[r2SCAN] AlPt2LaSi (P4/nmm): principal EFG component Vzz at the La site = 7.67 ×10²¹ V/m², (Vxx − Vyy)/Vzz at the La site = 0.00, magnitude of the La quadrupole coupling constant = 38.2 MHz, highest NQR transition frequency for La = 8.19 MHz, principal EFG component Vzz at the Al site = -0.37 ×10²¹ V/m², (Vxx − Vyy)/Vzz at the Al site = 0.00
[r²SCAN+rVV10] MnLa3Se6 (Cmc2_1): principal EFG component Vzz at the Mn site = -3.40 ×10²¹ V/m², (Vxx − Vyy)/Vzz at the Mn site = 0.74, magnitude of the Mn quadrupole coupling constant = 27.1 MHz, highest NQR transition frequency for Mn = 7.50 MHz
[r²SCAN+U+rVV10] V2Cs5Cl12 (P-1): principal EFG component Vzz at the V site = -4.41 ×10²¹ V/m², (Vxx − Vyy)/Vzz at the V site = 0.38, magnitude of the V quadrupole coupling constant = 5.54 MHz, highest NQR transition frequency for V = 1.17 MHz
[r2SCAN] Ca3Rh4Sb4 (Immm): principal EFG component Vzz at the Rh site = -2.72 ×10²¹ V/m², (Vxx − Vyy)/Vzz at the Rh site = 0.01